compound & symmetry & system & functional & remark & defect formation energy [eV] \\
\hline
BaCaCuAl & R3m, no. 160 & neutral calcium antisite on the barium site, 28-atom cell, μ$_{i}$ = μ$_{i}$(pure element) & TM & doubtful: it includes the strain energy of another functional's geometry & 0.01 \\
Sr$_{2}$Ir$_{2}$CuSi$_{3}$ & Amm2, no. 38 & neutral copper antisite on the silicon site (next to 4 Ir and 1 Si), 32-atom cell, μ$_{i}$ = μ$_{i}$(pure element) & HSE06 & doubtful: it includes the strain energy of another functional's geometry & 2.15 \\
Hf2TiSe2Te4 & - & neutral Te vacancy (next to 1 Hf and 2 Ti) in a sheet, 27-atom cell, from the pure elements & HSE06 & doubtful: it includes the strain energy of another functional's geometry & 1.95 \\
YSc4AlN6 & Cm & neutral N vacancy (next to 2 Al and 4 Sc), 24-atom cell, from the pure elements & SevenNet-0 (machine-learned potential) & - & 3.27 \\
YNi$_{2}$Al$_{3}$ & P6/mmm, no. 191 & neutral vacant aluminum site (site 1 of 2), 36-atom cell, μ$_{i}$ = μ$_{i}$(pure element) & HSE06 & doubtful: it includes the strain energy of another functional's geometry & 3.01 \\
AuSe$_{6}$Br$_{2}$ & P$\bar{1}$, no. 2 & neutral native gold interstitial, 27-atom cell, μ$_{i}$ = μ$_{i}$(pure element) & r2SCAN & doubtful: it includes the strain energy of another functional's geometry & 0.78 \\
Li$_{2}$UMo$_{2}$O$_{10}$ & P$\bar{1}$, no. 2 & neutral vacant oxygen site (site 1 of 5), 30-atom cell, μ$_{i}$ = μ$_{i}$(pure element) & PBEsol & - & 4.95 \\
Nb$_{4}$W$_{2}$RuCu & R$\bar{3}$m, no. 166 & neutral vacant tungsten site, 32-atom cell, μ$_{i}$ = μ$_{i}$(pure element) & HSE06 & doubtful: it includes the strain energy of another functional's geometry & 1.63 \\
ScNi$_{2}$P$_{2}$ & I4/mmm, no. 139 & neutral nickel antisite on the scandium site, 25-atom cell, μ$_{i}$ = μ$_{i}$(pure element) & HSE06 & doubtful: it includes the strain energy of another functional's geometry & 3.73 \\
TaW$_{4}$Mo & P$\bar{3}$m1, no. 164 & neutral vacant tungsten site (next to 3 Ta and 5 W), 36-atom cell, μ$_{i}$ = μ$_{i}$(pure element) & HSE06 & doubtful: it includes the strain energy of another functional's geometry & 4.14 \\
In$_{3}$Ga$_{4}$AlAs$_{8}$ & Amm2, no. 38 & neutral vacant gallium site, 32-atom cell, μ$_{i}$ = μ$_{i}$(pure element) & LDA & doubtful: it includes the strain energy of another functional's geometry & 3.23 \\
YNi4Sb2 & P42/mnm & neutral Sb-on-Y antisite, 28-atom cell, from the pure elements & PBEsol & - & 3.99 \\
Zr$_{3}$PtNi$_{2}$Zn$_{3}$ & P31m, no. 157 & neutral zinc antisite on the zirconium site, 27-atom cell, μ$_{i}$ = μ$_{i}$(pure element) & MACE-MPA-0 (machine-learned potential) & - & 1.47 \\
Pd$_{2}$AuAgSn$_{4}$ & P2/m, no. 10 & neutral gold antisite on the palladium site (next to 2 Au and 6 Sn), 32-atom cell, μ$_{i}$ = μ$_{i}$(pure element) & PET-MAD-S 1.6 (machine-learned potential) & - & 0.80 \\
YSc$_{3}$C$_{2}$S$_{2}$ & P3m1, no. 156 & neutral vacant carbon site (next to 3 Sc and 3 Y), 32-atom cell, μ$_{i}$ = μ$_{i}$(pure element) & HSE06 & doubtful: it includes the strain energy of another functional's geometry & 1.60 \\
WMo$_{3}$Se$_{2}$Te$_{6}$ & Cm, no. 8 & neutral selenium antisite on the tellurium site (site 4 of 6), 24-atom cell, μ$_{i}$ = μ$_{i}$(pure element) & rVV10 & - & -0.58 \\
Ge3Sb2Se2Te4 & Cm & neutral Sb-on-Se antisite (site 1 of 2), 33-atom cell, from the pure elements & rVV10 & doubtful: it relaxed to a cell whose proportions differ from the given one's by over 8% & 0.58 \\
Pd6Au5Al & Immm & neutral Pd vacancy (next to 2 Al, 6 Au and 5 Pd), 24-atom cell, from the pure elements & PBEsol & doubtful: it relaxed to a cell whose proportions differ from the given one's by over 8% & 1.25 \\
hcp elemental cadmium & - & neutral interstitial carbon, 36-atom cell, μ$_{i}$ = μ$_{i}$(pure element) & r2SCAN & - & 3.97 \\
AlSi2O6 & C222 & neutral H interstitial, 36-atom cell, from the pure elements & r2SCAN & - & -1.59 \\
Y2ZrInO (yttrium zirconium indium oxide) & P4/mmm & neutral Zr monovacancy, supercell size: 30 atoms, reference: pure elements & r2SCAN & - & 0.24 \\
Sr$_{2}$SiS$_{4}$ & Ama2, no. 40 & neutral vacant silicon site, 28-atom cell, μ$_{i}$ = μ$_{i}$(pure element) & LDA & doubtful: it includes the strain energy of another functional's geometry & 4.69 \\
CaMg$_{8}$Al$_{4}$ & C2/m, no. 12 & neutral interstitial oxygen, 26-atom cell, μ$_{i}$ = μ$_{i}$(pure element) & SevenNet-0 (machine-learned potential) & - & -4.42 \\
V3Pd5 & Cmmm & neutral Pd vacancy (site 3 of 3), 32-atom cell, V-rich & PBEsol & - & 2.03 \\